Simulation summary

At the r2SCAN+rVV10 level, bilayer NbFeTe2 shows a normal stiffness of 58.4 GPa/nm, a shear stiffness of 11.6 GPa/nm and a gap between the layers' outermost nuclei of 2.84 Å.
At the r2SCAN+rVV10 level, a bilayer of SnI4O12 (remark: this method failed a lab check: normal stiffness) shows a normal stiffness of 133 GPa/nm.
At the r2SCAN+rVV10 level, bilayer InOBr (remark: this method failed a lab check: normal stiffness) shows a normal stiffness of 36.4 GPa/nm.
At the r2SCAN+rVV10 level, bilayer CaCl2O4 (remark: this method failed a lab check: normal stiffness) shows a normal stiffness of 67.7 GPa/nm.